Computed values

Compound, System, Method, Remark, out-of-plane polar cation–anion displacement in cation layer 2 [angstrom], out-of-plane polar cation–anion displacement in cation layer 3 [angstrom], out-of-plane polar cation–anion displacement in cation layer 4 [angstrom], out-of-plane polar cation–anion displacement in cation layer 5 [angstrom], out-of-plane polar cation–anion displacement in cation layer 6 [angstrom], out-of-plane polar cation–anion displacement in cation layer 7 [angstrom]
short-circuited TiN(111)/Pca2_1-Hf₀.₅Zr₀.₅O₂(001)/TiN(111) heterostructure with each electrode terminated by its Ti plane, "8 cation planes thick, ordered alloy, rock-salt TiN strained to fit the film, abrupt single-domain model, polarization counted from cubic fluorite, with Ti in place of all the outermost cations at its top interface, polarized toward the top interface, planes counted from the interface that the polarization points away from", r2SCAN+rVV10, not checked against measurements; the film became distorted at an interface, 0.26, 0.27, 0.28, 0.28, 0.27, 0.26